We ran TASK on r²SCAN geometries on 1.3×10²¹ cm⁻³ Be-doped SiC (polytype 4H, P63mc, C-site dopant fraction 2.78%) (periodic array of neutral dopants, site beside 4 Si (quasi-cubic), at the undoped r2SCAN lattice, site symmetry 3m, no spin-orbit coupling) (remark: not checked against measurements; another form is close in energy, and other methods may prefer it; the valence band edge is ill-defined) and found that its computed mean energy of the third-lowest minority-spin impurity band in the gap (above the valence band edge) is 1.86 eV, its computed bottom of the third-lowest minority-spin impurity band in the gap (above the valence band edge) is 1.51 eV, its computed top of the third-lowest minority-spin impurity band in the gap (above the valence band edge) is 2.12 eV, its filling of the third-lowest minority-spin impurity band in the gap is 0.0 %, its share on Be of the third-lowest minority-spin impurity band in the gap is 24 % and its share on Be's neighbors of the third-lowest minority-spin impurity band in the gap is 33 %.

We ran HSE06 on r²SCAN geometries on 1.3×10²¹ cm⁻³ Zn-doped SiC (polytype 4H, P63mc, C-site dopant fraction 2.78%) (periodic array of neutral dopants, site beside 4 Si (hexagonal), at the undoped r2SCAN lattice, site symmetry 3m, no spin-orbit coupling) (remark: not checked against measurements; another form is close in energy, and other methods may prefer it) and found that its computed mean energy of the third-lowest minority-spin impurity band in the gap (above the valence band edge) is 3.06 eV, its computed bottom of the third-lowest minority-spin impurity band in the gap (above the valence band edge) is 2.97 eV, its computed top of the third-lowest minority-spin impurity band in the gap (above the valence band edge) is 3.29 eV, its filling of the third-lowest minority-spin impurity band in the gap is 0.0 %, its share on Zn of the third-lowest minority-spin impurity band in the gap is 26 % and its share on Zn's neighbors of the third-lowest minority-spin impurity band in the gap is 31 %.